Simulation summary

HSE06 on r2SCAN geometries gives an O atom (bonded to 1 In, 1 Ga and 2 Zn at 1.84 to 2.20 Å) in melt-quenched amorphous InGaZnO4 (quench rate 3 K/ps) (defect-free, quenched sample 8) (remark: such values missed their lab check; a learned potential made the glass) a quadrupole coupling C_Q of ¹⁷O of 3.90 MHz.